At the PBE0-D3(BJ)//ωB97X-D3(BJ) level, the gas-phase dissociation AlMe(OtBu) → Al(OtBu) + CH3 (remark: not checked against measurements) shows a BDE at 0 K of 1.46 eV.
At the PBE0-D3(BJ)//ωB97X-D3(BJ) level, the vapor-phase elimination of atomic O from RuOBr to give RuBr (remark: not checked against measurements; a ground state's spin is unsure) shows a BDE at 0 K of 4.53 eV.
According to PBE0-D3(BJ)//ωB97X-D3(BJ), the gas-phase dissociation Sn(tBu)(NMe2) → Sn(tBu) + NMe2 (remark: not checked against measurements) has a BDE at 0 K of 2.54 eV.
At the B2GP-PLYP-D3(BJ)//ωB97X-D3(BJ) level, the vapor-phase elimination of atomic O from ReO2Br to give ReOBr (remark: not checked against measurements) shows a BDE at 0 K of 7.05 eV.
According to ωB97M-V//ωB97X-D3(BJ), the gas-phase dissociation Li(dmae) → Li + dmae (dmae: 2-dimethylaminoethoxo) (remark: not checked against measurements) has a BDE at 0 K of 4.26 eV.
According to ωB97M-V//ωB97X-D3(BJ), the gas-phase dissociation Fe(OH)(Me-amd) → Fe(OH) + Me-amd (Me-amd: N,N'-dimethylacetamidinato) (remark: not checked against measurements; a ground state's spin is unsure) has a BDE at 0 K of 4.18 eV.
According to CCSD(T)//ωB97X-D3(BJ), the gas-phase dissociation InHCl2 → InCl2 + H (remark: not checked against measurements) has a BDE at 0 K of 2.88 eV.
At the PBE0-D3(BJ)//ωB97X-D3(BJ) level, the vapor-phase elimination of atomic S from SeS2 to give SeS (remark: not checked against measurements) shows a BDE at 0 K of 2.41 eV.
At the PBE0-D3(BJ)//ωB97X-D3(BJ) level, the gas-phase dissociation NiCl2(NCMe) → NiCl2 + MeCN (NCMe: acetonitrile) (remark: not checked against measurements) shows a BDE at 0 K of 0.93 eV.
At the ωB97M-V//ωB97X-D3(BJ) level, the gas-phase dissociation In(CH2SiMe3)Cl2 → In(CH2SiMe3)Cl + Cl (remark: not checked against measurements) shows a BDE at 0 K of 3.96 eV.
At the ωB97M-V//ωB97X-D3(BJ) level, vapor-phase IrF(NH2) splitting into neutral IrF and NH2 fragments (remark: not checked against measurements; includes a large, rough spin-orbit shift; a ground state's spin is unsure) shows a BDE at 0 K of 3.62 eV.
According to PBE0-D3(BJ)//ωB97X-D3(BJ), the gas-phase dissociation PH2(NHtBu) → PH(NHtBu) + H (remark: not checked against measurements) has a BDE at 0 K of 3.04 eV.
According to B2GP-PLYP-D3(BJ)//ωB97X-D3(BJ), the gas-phase dissociation InMe2(OH) → InMe(OH) + CH3 (remark: not checked against measurements) has a BDE at 0 K of 2.56 eV.
At the r²SCAN-D4//ωB97X-D3(BJ) level, the gas-phase dissociation GeH3(tBu) → GeH2(tBu) + H (remark: not checked against measurements) shows a BDE at 0 K of 3.46 eV.
At the ωB97M-V//ωB97X-D3(BJ) level, vapor-phase Se(OH) splitting into one selenium atom and OH (remark: not checked against measurements) shows a BDE at 0 K of 2.82 eV.
According to CCSD(T)//ωB97X-D3(BJ), the vapor-phase elimination of atomic Cl from LaCl3 to give LaCl2 (remark: not checked against measurements) has a BDE at 0 K of 5.27 eV.
According to B2GP-PLYP-D3(BJ)//ωB97X-D3(BJ), the vapor-phase elimination of atomic Cl from CFClBrI to give CFBrI (remark: not checked against measurements) has a BDE at 0 K of 3.07 eV.
According to r²SCAN-D4//ωB97X-D3(BJ), the gas-phase dissociation PPhCl2 → PCl2 + Ph (remark: not checked against measurements) has a BDE at 0 K of 3.10 eV.
At the CCSD(T)//ωB97X-D3(BJ) level, the gas-phase dissociation Si(allyl)H3 → Si(allyl)H2 + H (remark: not checked against measurements) shows a BDE at 0 K of 4.02 eV.
According to PBE0-D3(BJ)//ωB97X-D3(BJ), the gas-phase dissociation SiH3(NMe2) → SiH3 + NMe2 (remark: not checked against measurements) has a BDE at 0 K of 3.60 eV.
At the PBE0-D3(BJ)//ωB97X-D3(BJ) level, the vapor-phase elimination of atomic Br from IrBr4 to give IrBr3 (remark: not checked against measurements; a ground state's spin is unsure) shows a BDE at 0 K of 1.93 eV.
According to CCSD(T)//ωB97X-D3(BJ), the gas-phase dissociation LaH(OMe)2 → La(OMe)2 + H (remark: not checked against measurements) has a BDE at 0 K of 2.75 eV.
According to B2GP-PLYP-D3(BJ)//ωB97X-D3(BJ), the gas-phase dissociation SeH(NEtMe) → Se(NEtMe) + H (remark: not checked against measurements) has a BDE at 0 K of 2.61 eV.
According to ωB97M-V//ωB97X-D3(BJ), the gas-phase dissociation Ru(cod)(CO)2 → Ru(cod)(CO) + CO (cod: 1,5-cyclooctadiene) (remark: not checked against measurements) has a BDE at 0 K of 1.69 eV.